Simulation summary

formula, symmetry, case, functional, result
Al2Ti, Immm, same cell size and shape as Al2Cu, LDA, average DOS within approximately ±0.2 eV of the Fermi level 1.102 states/eV per atom; mean carrier speed at the Fermi energy 2.839 10⁵ m/s
Cu4IBr3, P-43m, -, GFN1-xTB (tight binding), m_h* (harmonic average over directions) 1.649 mₑ; polycrystalline shear modulus in the Voigt-Reuss-Hill approximation 13.24 GPa; Young's modulus E in the Hill approximation 36.55 GPa; highest phonon frequency at q = 0 for the cell used in the calculation 190.2 cm⁻¹; excess enthalpy over a mechanical mixture of F-43m CuBr and F-43m CuI 3.043 meV/atom; isotropic Poisson ratio (VRH) 0.380
La3CdHg2, P-3m1, -, PET-MAD-S 1.6 (machine-learned potential), polycrystalline transverse sound velocity 1.074 km/s; elastic Debye temperature θ_D 116.8 K
perovskite Ti3AlC, -, -, LAK, enthalpy of formation -0.65 eV per atom